Computed values

a Mg2SnZn3S3Se3(10-10) slab (P31m) (film 12.1 angstroms in thickness) was studied in r2SCAN meta-GGA, where its ionization potential equals 5.2 eV.

Within HSE06@PBE, an ordered Na0.5Li0.5AlO2(010) slab (C2/m) (film 4.3 angstroms in thickness) is found to have an ionization potential of 6.3 eV.

Within vdW-DF2, a two-dimensional (2D) nanosheet of As2Se3 (arsenic triselenide) is found to have an ionization potential of 5.4 eV.

Within HSE06@PBE, the (11-20) surface of Al2CS (R3m) (10.4 Å film) is found to have an ionization potential of 5.3 eV.

The (001) surface of rock-salt TlBr (Fm-3m) (10.2 Å film) was studied in PBE+rVV10L, where its ionization potential equals 5.5 eV.

Within DFT-LDA, a cuprite-type silver oxide(111) slab (film 5.4 angstroms in thickness) is found to have an ionization potential of 5.7 eV.

an ordered Hf0.5Zr0.5O2(100) slab (I-4m2) (film 8.0 angstroms in thickness) was studied in r2SCAN+SOC, where its ionization potential equals 7.0 eV.

A two-dimensional (2D) nanosheet of 1T-tin diselenide (P-3m1) (2 layers thick) was studied in DFT-LDA, where its ionization potential equals 6.1 eV.

The (001) surface of BeO (beryllium oxide) (P4_2/mnm) (film 4.0 angstroms in thickness) was studied in DFT (PBEsol), where its ionization potential equals 6.7 eV.

Within DFT (PBEsol), the (100) surface of BaH2 (barium hydride) (Pnma) (film 16.6 angstroms in thickness) is found to have an ionization potential of 4.6 eV.

Within DFT (PBE), a B3 aluminum antimonide(110) slab (film 13.2 angstroms in thickness) is found to have an ionization potential of 4.8 eV. Measurements on it find an ionisation energy of 5.15 eV (single crystal, (110) face, photoelectric threshold).

A two-dimensional (2D) nanosheet of BiSbS3 was studied in r2SCAN meta-GGA, where its ionization potential equals 6.0 eV.

Within HSEsol, a sheet of Bi4Sb4SeS3Te8 (remark: doubtful) is found to have an ionization potential of 5.2 eV.

Within DFT (PBEsol), a two-dimensional (2D) nanosheet of WSSe is found to have an ionization potential of 5.4 eV.

A sheet of Ga2SeS (P63mc) (4 layers) was studied in r2SCAN+rVV10 (remark: doubtful), where its ionization potential equals 5.3 eV.

Within HSE06@PBE, the (110) surface of zinc-blende CdTe (F-43m) (4.7 Å film) is found to have an ionization potential of 5.8 eV. In the lab, the (110) surface of CdTe (F-43m) shows an ionisation energy of 5.78 eV ((110) face, photothreshold).